Simulation summary

- Mo(C6H6)(CO)3 adsorbed on Mo(110) already carrying 11.4 O adatoms per square nanometre, surface cell area 1.75 nm²: rev-vdW-DF2 (remark: the layer rearranges into a higher form than its reference, and a lower one may exist; the layer has a lower arrangement that the search missed) net charge of the adsorbed species by Bader analysis -1.69 e, work function change upon adsorption, ΔΦ -1.28 eV, top harmonic vibrational frequency of the adsorbed species 3120 cm-1
- N2H4 on ethylbenzene-modified Ru(0001) (1.3 ethylbenzene molecules nm⁻²), 1.59 nm² cell, PhEt: ethylbenzene: rev-vdW-DF2 net charge of the adsorbed species by Bader analysis 0.12 e, work function change upon adsorption, ΔΦ -0.53 eV, top harmonic vibrational frequency of the adsorbed species 3334 cm-1